DFT results

formula  theory  stretched Mo-F bond length in the TS geometry (bond breaking) [angstrom]  d(F–H) at the transition state for the incipient bond [angstrom]  rigid-slab imaginary frequency at the first-order saddle point, given as a positive number [1/cm]  net Bader charge on the adsorbate in the activated complex [e]  change in forward activation energy on including zero-point energy [eV]
reaction of surface-bound MoNF4 with one hydrogen adatom that leaves MoNF3 and HF adsorbed on the Mo/N-terminated (001) face of beta-phase Mo2N  rev-vdW-DF2  3.40  1.21  998  -1.65  -0.07